DFT results

We ran PET-OMat-S (machine-learned potential) on ordered Sc0.5In0.5N [No. 166] (+2.4% equibiaxial strain in (0001)) (remark: without LO-TO splitting) and found that its highest optical phonon frequency at Γ is 526 cm⁻¹.
We ran r²SCAN on B2 CoAl [Pm-3m] (+2% biaxial strain in the (001) plane) (remark: without LO-TO splitting) and found that its highest optical phonon frequency at Γ is 334 cm⁻¹.
When CsCl-type PdAl is calculated with r²SCAN (remark: without LO-TO splitting), the highest optical phonon frequency at Γ is 239 cm⁻¹.
When HgZnBiI [No. 156] is calculated with PBE+D3(BJ) (remark: without LO-TO splitting), the highest optical phonon frequency at Γ is 180 cm⁻¹.